First-principles data

DFT (PBE) predicts that Ir4Sn7Sb6 [R-3] has an energy of formation of -0.16 eV per atom. DFT (r2SCAN) gives ordered Mg0.8Zn0.2O [I4/m] an energy of formation of -2.69 eV per atom. r2SCAN+rVV10 gives Na2LaYS4 [R-3m] an energy of formation of -2.13 eV per atom. r2SCAN+U predicts that Co3Al3Cr2O12 [R-3] has an energy of formation of -2.28 eV per atom. DFT (r2SCAN) gives Cs2CrSe2 [Ibam] an energy of formation of -1.10 eV per atom. DFT (r2SCAN) predicts that Ba2MnTcO6 [P-3m1] has an energy of formation of -2.50 eV per atom. DFT (r2SCAN) predicts that LuHfN [P4/nmm] has an energy of formation of -1.33 eV per atom. DFT (PBE) predicts that Cs3CrMoF9 [R3m] has an energy of formation of -2.66 eV per atom. DFT (PBE) predicts that Ti2PTe2 [R-3m] has an energy of formation of -0.93 eV per atom. r2SCAN+rVV10 predicts that Tl5AsS4 [Cm] has an energy of formation of -0.36 eV per atom. DFT (r2SCAN) predicts that Ca2SiB7 [Cmmm] has an energy of formation of -0.40 eV per atom. DFT (r2SCAN) gives HfTiV [Imma] an energy of formation of 0.09 eV per atom.